First-principles data

At the PET-MAD-S 1.6 (machine-learned potential) level, HfZrTi2Si2Ge2 (Pm) (2 + 2 superlattice) shows a volume of 16.7 Å³ per atom.
At the CHGNet 0.3.0 (machine-learned potential) level, B27 titanium monosilicide shows a volume of 14.8 Å³ per atom.
At the PET-OMAD-S (machine-learned potential) level, Ti4AlGaC2 (No. 164) (2 + 2 superlattice) shows a volume of 13.5 Å³ per atom.
At the GFN1-xTB (tight binding) level, NbWS2Se2 (Pm) (1 + 1 superlattice) shows a volume of 17.2 Å³ per atom.
According to GGA-PBEsol, MnCo3 (No. 221) (remark: doubtful) has a volume of 9.9 Å³ per atom.
According to PET-OMat-S+D3(BJ) (machine-learned potential), W2S3Se (No. 156) has a volume of 18.2 Å³ per atom.
According to PET-OMat-S (machine-learned potential), L10 NiPd (P4/mmm) (1 + 1 superlattice) has a volume of 13.2 Å³ per atom.
According to DFT-LDA, Lu2Au2SnGe (P3m1) (2 + 2 superlattice) has a volume of 20.2 Å³ per atom.
According to GGA-PBE, FeCo2CSn (No. 123) has a volume of 11.4 Å³ per atom.
According to DFT-LDA, Sn2Ge2SSe2Te (No. 6) (2 + 2 superlattice) has a volume of 24.2 Å³ per atom.
According to GGA-PBE, HfZrGeSiO8 (I-4) (1 + 1 superlattice) has a volume of 10.3 Å³ per atom.
At the PET-OMat-S (machine-learned potential) level, HfTiZr2N4 (No. 10) (2 + 2 superlattice) shows a volume of 11.4 Å³ per atom.